At the WC level, LiMgH2 [#123] shows an electronic DOS in a window of about ±0.2 eV centered on the Fermi energy of 0.210 states/eV per atom and an average band velocity magnitude at E_F of 6.520 10⁵ m/s.
At the PBE level, Sr3Co11B4 [P6/mmm] shows a heat of formation of 0.0 eV atom⁻¹.
According to MACE-MPA-0 (machine-learned potential), NiCo5Pd2 [P3m1] (-1.5% biaxial strain in the (0001) plane) has a volume of 12 A^3/atom.
At the PBE level, ordered InGa0.5Al0.5S3 [#187] (at 2 GPa) shows a ΔV/V of -2.451 %.
At the PBEsol level, titanium dioxide [#137] shows a lowest optical-branch frequency at the BZ center (negative for an imaginary mode) of -101.9 cm^-1, a mean electronic dielectric constant ε_∞ of 8.085, a static refractive index n(0) averaged over directions of 2.843 and a refractive index difference n_e − n_o of -0.447. When TiO2 (anatase, I41/amd) is measured, the refractive index is 2.52 (mean index). When TiO2 (rutile, P42/mnm) is measured, the electronic permittivity is 7.37 (weighted mean over directions) and the size of the birefringence is 0.28 (at 589 nm).
At the LDA level, wurtzite GaN [P63mc] shows a D_calc of 6.274 g/cm³, an average nearest-neighbor distance of 1.929 Å, a length of lattice vector a of 3.154 Å, a unit-cell parameter c of 5.143 Å and an average Ga-site bond length (4 nearest neighbors) of 1.931 Å. Experimentally, it has a density of 6.095 g/cm³ (wurtzite, 300 K) and a = 3.189, c = 5.186 Å (300 K).
According to PBE, ScTaB4 [#47] (-1.5% biaxial strain in the (001) plane) has a volume of 9 A^3/atom.
According to PBE, SnGe6Pb [#6] has a heat of formation of 0.1 eV atom⁻¹.